DFT results

Compound; Symmetry; System; Functional; Remark; Result
monoclinic Zn6S3TeSe2; C2; -; revTPSS; -; calculated band gap Eg 1.5 eV
monoclinic HgIn2TeSe3; Cm; -; mBEEF; doubtful; directionally averaged hole effective mass (harmonic mean) 0.301 m_e
Sn2PAs; R3m; -; HSE; -; calculated band gap Eg 1.3 eV
Cd2GeSiP4; I-4; on the lattice of Cd2GeSiAs4; HSE; -; calculated band gap Eg 1.4 eV
triclinic CdPb5S2Se4; P1; -; r²SCAN; doubtful: two programs disagree under PBEsol; volume per atom 28 A^3/atom
tetragonal BaZn3Al4; P4/mmm; lattice fixed to that of CaZn3Al4; HSE; -; density of states N(E) averaged over approximately EF ± 0.2 eV 0.304 states/eV per atom
Ba2SrMg2P4; C2/m; -; GAM; -; average electron effective mass 0.42 m_e
rhombohedral BaCaS2O8; R-3; -; SCAN+rVV10; -; volume per atom 14 A^3/atom